compound; space group; case; functional; remark; result; experiment
Ti2MoNi; #65; -; PET-OMat-S (machine-learned potential); -; highest zone-centre vibration of the computed cell 295.2 cm⁻¹; -
ZrAuCu4; #216; (111) biaxial strain, ε = -0.8%; GGA-PBEsol; -; volume 13 Å³/atom; -
Rh2CuGa; #225; -; r²SCAN; -; "density of states within about 0.2 eV of the Fermi level 0.887 states/eV per atom; mean Fermi velocity 3.899 10⁵ m/s; shear modulus (Hill average) 83.63 GPa; Young's modulus (Hill average) 222.0 GPa; elastic constant C11 279.7 GPa; elastic constant C12 181.9 GPa"; -
Cs3RbAu2Bi2; Pm; -; GGA-PBEsol; -; "hole mass (harmonic mean over directions) 1.192 m_e; shear modulus (Hill average) 4.66 GPa; Young's modulus (Hill average) 12.49 GPa; Poisson's ratio (Hill average) 0.341; longitudinal speed of sound in a polycrystal 1.722 km/s"; -
Bi2WO6; #41; uniaxially strained by -0.75% along [010]; PET-MAD-S 1.6 (machine-learned potential); -; "energy relative to the unstrained cell 0.222 meV/atom; uniaxial stress, positive in tension -0.680 GPa"; -
HgZn5Se6; #21; -; r²SCAN; -; lowest optical phonon at the zone centre (negative if imaginary) 37.53 cm⁻¹; -
TaNi2; #191; lattice fixed to that of MoNi2; GGA-PBEsol; -; net moment 0.0 μB/atom; -
BaCuO2; #65; -; r2SCAN+D3(BJ)-ATM; -; density of states within about 0.4 eV of the Fermi level 0.202 states/eV per atom; -
B2 ScPt; Pm-3m; -; GGA-PBEsol; -; "transverse speed of sound in a polycrystal 1.970 km/s; elastic Debye temperature 255.3 K"; Debye temperature 227 K (CsCl type, calorimetric, extrapolated to 0 K)
hexagonal MoP; -; sheared by +2.25% between the [11-20] and [1-100] axes; HSE; -; "density of states within about 0.2 eV of the Fermi level 0.291 states/eV per atom; mean Fermi velocity 7.812 10⁵ m/s; energy relative to the unstrained cell 2.936 meV/atom; shear stress 2.986 GPa"; -
cubic perovskite SrFeO3; #221; (110) biaxial strain, ε = +1.5%; GGA-PBEsol; -; "density of states within about 0.2 eV of the Fermi level 0.223 states/eV per atom; spin polarisation near the Fermi level -28.47 %; largest spin moment on one atom 2.740 μB; energy relative to the unstrained cell 5.290 meV/atom; mean in-plane stress, positive in tension 5.127 GPa"; unstrained SrFeO3 (cubic perovskite, Pm-3m): ordered moment 2.7 μB (for Fe, spiral order, near-stoichiometric oxygen)
C40 TiSi2; -; -; GGA-PBEsol; without LO-TO splitting; top optical phonon 392 cm-1; -